Simulation summary

bare GaN(10-10) surface, surface Ga atom (bonded to 3 N, and to O of the adsorbate; level with the adsorbate-free surface's top heavy atom) beside intact adsorbed EtOH, adsorbed at an areal density of 1.01/nm² | r²SCAN+rVV10 (remark: at best metastable, as a reacted form is lower) | shortest bond length Ga-N 1.85 Å | longest bond length Ga-N 1.96 Å | bond length Ga-O (to the adsorbate) 1.98 Å